Computed values

## CH$_{3}$C(CH)(CH$_{2}$)NH$_{2}$ adsorbate on the mixed molybdenum/nitrogen termination of beta-Mo$_{2}$N(001)
optB88-vdW//rev-vdW-DF2 results
remark: the same calculation in rev-vdW-DF2 missed its lab check
formation energy (against CH4(g), NH3(g) and H2(g)): 1.86 eV

## atomic H adsorbed on Si-terminated tetragonal MoSi2(112) precovered with 14.5 O per nm², 1.24 nm² cell
RPBE//rev-vdW-DF2 results
remark: the same calculation in rev-vdW-DF2 missed its lab check on clean surfaces; the surface itself rearranges; the layer has a lower arrangement that the search missed; may include a further rebuilding of the surface
formation energy (against H2(g)): -0.46 eV
change in adsorption energy from the clean surface (positive if weaker): 0.01 eV

## RuH$_{2}$(PF$_{3}$)$_{2}$ adsorbed on the Ru (0001) facet
RPBE//rev-vdW-DF2 results
remark: the same calculation in rev-vdW-DF2 missed its lab check; a ligand is bound by another atom than usual
formation energy (against Ru(s), HF(g), PH3(g) and H2(g)): -3.38 eV

## NHN adsorbed on the Rh (211) facet
r2SCAN+rVV10//rev-vdW-DF2 results
remark: the same calculation in rev-vdW-DF2 missed its lab check; the slab's lower magnetic state isn't used
formation energy (against NH3(g) and H2(g)): 0.92 eV

## an N vacancy near the interface of SiO2 on Si3N4, 5.8 Å into the amorphous Si3N4 from interface 1, at a site bonded to 3 Si, Fermi level at the VBM of amorphous Si3N4, against N2 molecules
HISS results
remark: one site in one model; probably a metastable form; not checked against measurements
formation energy (charge -1): 6.25 eV

## Cp adsorbed on Si-terminated IrSi(011) (axes b < a < c)
r2SCAN+rVV10//rev-vdW-DF2 results
remark: the same calculation in rev-vdW-DF2 missed its lab check
formation energy (against CH4(g) and H2(g)): 5.38 eV

## Cu(CH3C(O)CHC(CH2)O)(P(CH3)3) adsorbed on Cu(111)
RPBE//rev-vdW-DF2 results
remark: the same calculation in rev-vdW-DF2 missed its lab check
formation energy (against Cu(s), CH4(g), H2O(g), PH3(g) and H2(g)): 9.14 eV

## O$_{2}$ interstitial in amorphous InGaZnO$_{4}$ with a low mass density of 5.24 g cm⁻³, site beside a cavity, triplet O$_{2}$ when q = 0, no metal–O bond at either end, n-type limit with E$_{F}$ at the CBM, vs. O$_{2}$ gas
r2SCAN results
remark: a learned potential made the glass; not checked against measurements, and a related check on crystals missed; without dispersion; one site in one model
formation energy (charge 0): -0.17 eV
formation energy (charge -1): 0.17 eV
formation energy (charge -2): -0.44 eV

## CHCCC adsorbed on the Mo (321) facet
optB88-vdW//rev-vdW-DF2 results
remark: the same calculation in rev-vdW-DF2 missed its lab check
formation energy (against CH4(g) and H2(g)): 3.81 eV

## Ta(N(CH3)2)3(NH2) adsorbed on N-terminated ε-TaN(10-11)
optB88-vdW//rev-vdW-DF2 results
remark: the same calculation in rev-vdW-DF2 missed its lab check
formation energy (against Ta(s), CH4(g), NH3(g) and H2(g)): -0.20 eV

## CH$_{3}$C(CH)CH on the mixed aluminum/nickel-terminated NiAl (110) surface
r2SCAN+rVV10//rev-vdW-DF2 results
remark: the same calculation in rev-vdW-DF2 missed its lab check
formation energy (against CH4(g) and H2(g)): 4.42 eV

## F_O in amorphous In-Ga-Zn-O (In:Ga:Zn = 2:1:1), on O site, pre-defect bond distances 1.94 Å to Zn and 2.12/2.14/2.19 Å to In, E$_{C}$ − E$_{F}$ = 0, w.r.t. ½F$_{2}$ and ½O$_{2}$
HSE06 results
remark: a learned potential made the glass; not checked against measurements; one site in one model
formation energy (charge +1): -0.65 eV

## TiI adsorbed on Al-terminated γ-TiAl(110)
rev-vdW-DF2 results
remark: this method missed its lab check
formation energy (against Ti(s), HI(g) and H2(g)): -1.72 eV

## H_i point defect near the interface of a-Al$_{2}$O$_{3}$ on a-InGaZnO$_{4}$, 1.7 Å from interface 1 in a-InGaZnO$_{4}$, bonded to 1 O for q = +1 and to 2 In for q = -1, E$_{F}$ at the VBM of a-InGaZnO$_{4}$, relative to H$_{2}$ molecules
HSE06 results
remark: one site in one model; not checked against measurements
formation energy (charge +1): -3.22 eV

## a Si vacancy near the interface of SiO2 on 4H-SiC(11-20), 0.7 Å into the 4H-SiC from interface 2, at a site bonded to 3 C + 1 O, Fermi level at the VBM of 4H-SiC, against Si
HISS results
remark: one site in one model; the defect moves or rebonds away from this site; not checked against measurements
formation energy (charge 0): 5.19 eV

## F_O in amorphous In-Ga-Zn-O (In:Ga:Zn = 1:3:6), at an O site with original bond lengths of 1.82 and 1.90 Å (Ga–O) and 2.02 Å (Zn–O), E$_{F}$ at the CBM, relative to ½F$_{2}$ and ½O$_{2}$
HSE06 results
remark: a learned potential made the glass; not checked against measurements; one site in one model
formation energy (charge +1): -0.78 eV

## aluminum adatom on the (110) face of fcc aluminum, extended 160-site supercell, bulk-truncated surface
r2SCAN results
remark: not checked against measurements; this ideal face wouldn't be stable in equilibrium
formation energy (against the bulk): 0.24 eV

## CH3NC(CH3)NCH adsorbed on Ni(111)
rev-vdW-DF2 results
remark: this method missed its lab check
formation energy (against CH4(g), NH3(g) and H2(g)): 3.99 eV

## CCHCH$_{2}$CHCCCH$_{2}$CO adsorbed on the Ir (111) facet
RPBE//rev-vdW-DF2 results
remark: the same calculation in rev-vdW-DF2 missed its lab check
formation energy (against CH4(g), H2O(g) and H2(g)): 10.16 eV

## substitutional N on the O site in amorphous Ga-Zn-O (Ga:Zn = 2:1), at an O site with original bond lengths of 1.83 and 1.94 Å (Ga–O) and 2.09 Å (Zn–O), E$_{F}$ at the CBM, relative to ½N$_{2}$ and ½O$_{2}$
HSE06 (relaxed in HSE06) results
remark: a learned potential made the glass; not checked against measurements, and a related check on crystals missed; one site in one model; includes a lasting rearrangement of the glass
formation energy (charge +1): 6.59 eV

## Nb(CH3NCH2)(N(CH3)2)4 adsorbed on Si-terminated NbSi2(10-12)
r2SCAN+rVV10//rev-vdW-DF2 results
remark: the same calculation in rev-vdW-DF2 missed its lab check
formation energy (against Nb(s), CH4(g), NH3(g) and H2(g)): 8.52 eV

## CH$_{2}$NC on the Si-terminated (111) surface of CoSi$_{2}$
RPBE//rev-vdW-DF2 results
remark: the same calculation in rev-vdW-DF2 missed its lab check
formation energy (against CH4(g), NH3(g) and H2(g)): 4.32 eV

## interstitial F in amorphous In-Ga-Zn oxide (In:Ga:Zn = 10:1:1), mean over sites, Fermi level at the conduction band minimum, against ½F2
HSE06 results
remark: a learned potential made the glass; not checked against measurements
formation energy (charge -1): -2.78 eV

## F on O's site in amorphous In-Ga oxide (In:Ga = 1:1), at an O site originally bonded to Ga at 1.83 Å, In at 2.09 Å, In at 2.10 Å, Fermi level at the conduction band minimum, against ½F2 and ½O2
HSE06 results
remark: a learned potential made the glass; not checked against measurements; one site in one model; the ion has left its site, so it's more like an interstitial near a neutral vacancy
formation energy (charge -1): 0.74 eV

## CHNH2 adsorbed on Ni-terminated δ-Ni2Si(100) (axes b < a < c)
rev-vdW-DF2 results
remark: this method missed its lab check
formation energy (against CH4(g), NH3(g) and H2(g)): 1.07 eV

## two H sitting in one O vacancy of amorphous In-Zn oxide having In:Zn = 5:1, averaged over sites, Fermi level at E$_{C}$, chemical potentials from ½O$_{2}$ and ½H$_{2}$
DD-PBE0 results
remark: a learned potential made the glass; not checked against measurements
formation energy (charge +2): 1.72 eV
formation energy (charge 0): 3.59 eV

## Cl_O in amorphous In-Ga-Zn-O (In:Ga:Zn = 2:3:1), at an O site with original bond lengths of 1.85 and 2.02 Å (Ga–O) and 2.09 Å (In–O), E$_{F}$ at the CBM, relative to ½Cl$_{2}$ and ½O$_{2}$
r2SCAN results
remark: a learned potential made the glass; not checked against measurements; one site in one model; in a larger cell the conduction band may take its electrons
formation energy (charge -1): 3.79 eV

## As on In's site near the interface of Al2O3 on In-terminated InAs(001), 6.8 Å into the InAs from interface 1, the upper cation-terminated (001) face of InAs against Al2O3, at a site bonded to 4 As, Fermi level at the VBM of InAs, against grey As and tetragonal In
r2SCAN results
remark: one site in one model; not checked against measurements
formation energy (charge +2): 1.47 eV
formation energy (charge +1): 1.71 eV
formation energy (charge 0): 2.02 eV

## interstitial O$_{2}$ molecule in 1:1:4 amorphous In-Ga-Zn oxide (ratio In:Ga:Zn), at a site next to a void, relaxing in charge state 0 to triplet O$_{2}$ with one O not bonded to any metal and the other bonded to Zn at 2.38 Å, Fermi level at the CBM, relative to O$_{2}$ gas
DD-PBE0 results
remark: a learned potential made the glass; not checked against measurements, and a related check on crystals missed; without dispersion; one site in one model
formation energy (charge 0): 1.38 eV
formation energy (charge -1): 0.07 eV
formation energy (charge -2): -0.98 eV

## N$_{2}$ as a molecular interstitial in an amorphous oxide with cation composition In:Zn = 2:1, site next to a void, relaxing at q = 0 to an N$_{2}$ molecule with one N–Zn bond of 2.32 Å and no metal bond on the other N, Fermi level at the CBM, referenced to gas-phase N$_{2}$
HSE06 (relaxed in HSE06) results
remark: a learned potential made the glass; not checked against measurements; without dispersion; one site in one model
formation energy (charge 0): 1.45 eV

## SiClF$_{2}$ on the Si-terminated (10-12) surface of TaSi$_{2}$
RPBE//rev-vdW-DF2 results
remark: the same calculation in rev-vdW-DF2 missed its lab check
formation energy (against HF(g), SiH4(g), HCl(g) and H2(g)): -3.11 eV

## N$_{2}$ interstitial in amorphous Ga$_{2}$O$_{3}$, vs. gas-phase N$_{2}$, Fermi level set to the CB edge, site by a void, relaxed structure for q = 0: N$_{2}$ molecule, zero metal coordination on each N
HSE06 results
remark: a learned potential made the glass; not checked against measurements; without dispersion; one site in one model
formation energy (charge 0): 2.06 eV